DFT results

TaMoS<sub>4</sub> [P-6m2], Cl<sub>S</sub> defect (next to 3 Mo), 6.25% Cl | DFT (PBE) | DOS within ~0.4 eV of E<sub>F</sub> 0.437 states/eV per atom
HfTiSi2 [Pmc21], (010) surface, 15.4 Å film | r2SCAN+D3(BJ)-ATM+SOC | work function 3.97 eV
Li<sub>2</sub>NbBiO<sub>6</sub> [R-3] | DFT (PBEsol) | reciprocal of the direction-averaged inverse hole effective mass 2.114 m_e | isotropic shear modulus μ (Hill approximation) 77.20 GPa | polycrystalline Young's modulus (Hill) 192.7 GPa | elastic tensor component C<sub>11</sub> 227.9 GPa | elastic tensor component C<sub>12</sub> 56.38 GPa
ScGaO<sub>3</sub> [R32] | DFT (PBEsol) | density ρ 5.076 g/cm^3 | mean distance to the closest neighbouring atom 1.992 angstrom | unit cell dimension a 5.147 angstrom | c 13.92 angstrom | Ga–neighbour distance averaged over the 6 closest atoms 2.026 angstrom
(11-20) Ag<sub>2</sub>LiCl<sub>2</sub>Br surface [P3m1], 7.7 Å film | PBE+D3 (remark: doubtful: it includes the strain energy of another functional's geometry) | γ<sub>surf</sub> 0.47 J/m^2
(11-20) TaPbSe<sub>2</sub> surface [P-6m2], 6.8 Å film | DFT-LDA | work function 4.48 eV
(11-20) ordered Cd<sub>0.5</sub>Zn<sub>0.5</sub>Se surface [P3m1], 8.1 Å film | r2SCAN+D4 | ionization potential (IP) 6.05 eV
Pb<sub>2</sub>SnBr<sub>2</sub>I<sub>4</sub> [P3m1], Te<sub>Br</sub> defect (next to 3 Pb), 1 in 8 | PET-OMat-S+D3(BJ) (machine-learned potential) | substitution energy 2.28 eV
Ge<sub>6</sub>Si [C2/m], As<sub>Ge</sub> defect (site 4 of 6), 1 in 36 | SevenNet-l3i5 (machine-learned potential) | substitution energy 0.22 eV
3R-MoSe2 [R3m] | r2SCAN+D3(BJ) | computed direct band gap 1.562 eV; vs expt.: MoSe2 (P63/mmc): smallest direct gap 1.57 eV (300 K, A exciton transition energy, exciton binding not added)
(100) Th2S3-type titanium sesquioxide surface, 7.9 Å film | DFT (PBEsol) (remark: doubtful: it includes the strain energy of another functional's geometry) | γ<sub>surf</sub> 1.74 J/m^2
ordered MgS<sub>0.5</sub>Se<sub>0.5</sub> [R-3m], Se<sub>S</sub><sup>0</sup> defect, 28-atom cell, from the pure elements | DFT (PBE) | defect formation enthalpy ΔH<sub>f</sub> 0.39 eV
AlBN2 [P3m1], (11-20) surface, 5.7 Å film | PBEsol+D3(BJ) | ionization potential (IP) 5.13 eV
ZrNbN2 [Pmma], O substituting for N (next to 2 Nb and 4 Zr), 6.25% O | DFT (PBE) | DOS within ~0.4 eV of E<sub>F</sub> 0.384 states/eV per atom
(001) eta-AuSn<sub>4</sub> surface [Ccce], 13.3 Å film | rev-vdW-DF2 | work function 4.34 eV
(11-20) Ni<sub>2</sub>AsBi surface [P-6m2], 5.7 Å film | PBE+rVV10L | work function 4.51 eV
Al4Sb3As [P-43m] | DFT (PBE) | conduction-band effective mass 0.17 m_e
FeNiB2 [Pmn21], (100) surface, 9.2 Å film | WC (remark: doubtful) | computed bandgap energy 0.00 eV
(10-10) Sc<sub>2</sub>VN<sub>3</sub> surface [P-3m1], 10.5 Å film | DFT (PBE) (remark: doubtful: it includes the strain energy of another functional's geometry) | γ<sub>surf</sub> 2.37 J/m^2
HfTiVMoO<sub>8</sub> [P2] | DFT (PBE) | heat of formation -2.64 eV/atom
NiSi (nickel monosilicide), thin film exposing the (001) face, about 8 Å thick, with Pt for the outermost Ni | r2SCAN+SOC | DOS within ~0.2 eV of E<sub>F</sub> 0.339 states/eV per atom
3C-SiC [F-43m], (110) surface, 10.8 Å film, hydrogen-capped | DFT (PBE) | electron affinity (EA) 3.26 eV
stishovite (SiO2) [P42/mnm], (110) surface, 5.9 Å film | SevenNet-l3i5 (machine-learned potential) | γ<sub>surf</sub> 0.88 J/m^2; vs expt.: SiO2 (phase not stated): mean surface energy 0.3 J/m²
ZnSiN2 [R3m], Bi substituting for Zn, 1 in 7 | PBE+D3(BJ) | substitution energy 4.00 eV
AgAl [P-6m2], neutral Al-on-Ag antisite, 36-atom cell | DFT (PBEsol) | mean radial displacement of the defect's first coordination shell (positive outward) 0.001 angstrom | max. displacement of host atoms 0.019 angstrom
SrZrAs<sub>2</sub> [R-3m], Va<sub>Zr</sub><sup>0</sup> defect, 28-atom cell, from the pure elements | PBE+rVV10L (remark: doubtful: it includes the strain energy of another functional's geometry) | defect formation enthalpy ΔH<sub>f</sub> 5.77 eV
GaAl3Sb4 [R3m], (11-20) surface, 6.5 Å film | DFT (PBEsol) | γ<sub>surf</sub> 0.64 J/m^2
SbAsI<sub>6</sub> [R3] | TASK | conduction-band effective mass 1.18 m_e
(11-20) wurtzite mercuric telluride surface, 9.2 Å film | HSE06 hybrid DFT | electron affinity (EA) 3.98 eV; vs expt.: HgTe (F-43m): electron affinity 5.5 eV
Ag<sub>2</sub>VAlO<sub>4</sub> [P-3m1], Va<sub>Ag</sub><sup>0</sup> defect, 32-atom cell | DFT (PBE) | mean radial displacement of the defect's first coordination shell (positive outward) 0.113 angstrom | max. displacement of host atoms 0.186 angstrom
WSTe [P-3m1], 2D form, 2 layers | DFT (PBE) | electron affinity (EA) 3.09 eV
Ti<sub>5</sub>Te<sub>4</sub> [I4/m], Ti<sub>Te</sub><sup>0</sup> defect, 27-atom cell | DFT (PBE) | DOS within ~0.4 eV of E<sub>F</sub> 0.970 states/eV per atom